Crystal; Case; Method; Remark; ΔEOH relative to the stoichiometric interface, O2 and H2 references at 0 K, uncorrected [eV per OH added]
a shorted capacitor of polar (Pca21) Hf0.5Zr0.5O2 (001) between N-ended TiN(111) electrodes; 8 cation planes thick, ordered alloy, rock-salt TiN strained to fit the film, abrupt single-domain model, polarization counted from cubic fluorite, with 1/2 O added and 1/2 H added for each outermost cation at its top interface, polarized toward the top interface; RPBE on r2SCAN+rVV10 geometries; "not checked against measurements; an electrode reconstructed; an electrode reconstructed in the reference capacitor; includes any change in the interface's reconstruction"; -3.81